Computed values

According to DD-RSH-CAM, interstitial Pd in wurtzite CdS (P63mc) has a minimum Pd–S interatomic distance in charge state +2 of 2.65 angstrom, a minimum Pd–S interatomic distance in charge state +1 of 2.40 angstrom and a minimum Pd–S interatomic distance in charge state 0 of 2.49 angstrom.